| Crystal | Symmetry | Theory | Enthalpy of formation [eV atom⁻¹] |
|---|---|---|---|
| SrVP₂ | Cmce, orthorhombic | r2SCAN | -0.84 |
| PbSiCTe | R3m, rhombohedral | LDA | 0.68 |
| RbBiRu₂O₆ | P4/mmm, tetragonal | PBE | -1.03 |
| GeSi5 | P3m1 | revTPSS | 0.01 |